[PBEsol] molybdenum mononitride (MoN) [P6_3/mmc], uniaxial strain ε = +1.6% along [0001] (remark: doubtful: the average over energy may be far from the value at the Fermi level itself, and can even change the other way): density of states within about 0.2 eV of the Fermi level = 0.386 states/eV per atom
[PBEsol] HfTi2VO8 [Cmmm], ε_biax = +1.6% in the (010) plane: calculated band gap = 0.00 eV
[PBE+D3(BJ)] BiSbSTe2 [R3m] (remark: without LO-TO splitting): highest zone-center phonon frequency = 196 cm⁻¹
[SevenNet-l3i5 (machine-learned potential)] PbZn3Se2Te2 [Pm]: lowest optical phonon at the zone centre (negative if imaginary) = 10.77 cm⁻¹